1. TaSi₂ (tantalum silicide) [P6₂22, #180], K(Si), Δμ_i ≤ 0 and vacancy E_f ≥ 0 as the only bounds on the rich limits, no limits from other compounds: optB86b-vdW on r2SCAN geometries (remark: not checked against measurements) solution energy of K under Ta-rich conditions, relative to bulk K 5.45 eV, solution energy of K under Si-rich conditions, relative to bulk K 6.13 eV
2. Ni₂Si (nickel silicide) [Pnma, #62], Ca(Si): optB86b-vdW on r2SCAN geometries (remark: not checked against measurements) solution energy of Ca relative to bulk Ca and bulk Si 2.38 eV
3. VN (vanadium nitride) [P6̄m2, #187], Rh(N), Δμ_i ≤ 0 and vacancy E_f ≥ 0 as the only bounds on the rich limits, no limits from other compounds: r2SCAN (remark: not checked against measurements; may not be converged with the cell's size) solution energy of Rh under V-rich conditions, relative to bulk Rh 6.65 eV, solution energy of Rh under N-rich conditions, relative to bulk Rh 9.35 eV
4. Ga_i in amorphous W₃₉Si₂₃N₃₈, initially placed in the largest voids and relaxed, averaged over sites: PBEsol on r2SCAN geometries (remark: not checked against measurements; a learned potential made the glass; the glass settled further at some sites) incorporation energy with respect to bulk Ga -0.27 eV
5. HfB₂ (hafnium boride) [P6/mmm, #191], Coᵢ: r2SCAN (remark: not checked against measurements; may not be converged with the cell's size; it pushes an atom of B off its site) E_sol(Co) vs. bulk Co 6.73 eV
6. Ti5Si3 [P63/mcm], Bi on Si's site: RPBE on r2SCAN geometries (remark: not checked against measurements) solution energy of Bi relative to bulk Bi and bulk Si 2.36 eV
7. amorphous-phase GeSe₂, one H2 molecule, at the minimum-energy site of one simulation cell, centre 3.45 Å from the closest atom of the guest-free glass, closest contact H···Se = 3.25 Å: r2SCAN+rVV10 (remark: not checked against measurements; a learned potential made the glass) E(host + dissolved gas) − E(host) − E(free gas) -0.11 eV, ZPE term in the dissolution energy 0.05 eV
8. NiSi2 [Fm-3m], Mo on Si's site: PBEsol on r2SCAN geometries (remark: not checked against measurements) solution energy of Mo relative to bulk Mo and bulk Si 1.32 eV